Computed values

When monoclinic Y2NiRuO6 in #14 (T/K = 300) is calculated with r2SCAN+U, the lattice thermal conductivity within one 100 nm grain (a) is 3.9 W/(m K), the lattice thermal conductivity within one 100 nm grain (b) is 4.5 W/(m K) and the lattice thermal conductivity within one 100 nm grain (c) is 4.3 W/(m K).

We ran r2SCAN+U on orthorhombic Y3VO6 in #36 (T/K = 300) and found that its lattice thermal conductivity within one 100 nm grain (a) is 2.9 W/(m K), its lattice thermal conductivity within one 100 nm grain (b) is 2.8 W/(m K) and its lattice thermal conductivity within one 100 nm grain (c) is 4.0 W/(m K).

We ran r2SCAN on tetragonal ErZnAsO in #129 (T/K = 600) and found that its lattice thermal conductivity within one 100 nm grain (a) is 3.0 W/(m K), its lattice thermal conductivity within one 100 nm grain (b) is 3.0 W/(m K) and its lattice thermal conductivity within one 100 nm grain (c) is 0.83 W/(m K).